With DFT-PBEsol, we obtain for Pb3Ca (space group Pm-3m) (remark: doubtful: the cell and its end members may not have kept one structure) a ΔH_mix from the Fm-3m end members Ca and Pb of -355.4 meV per atom.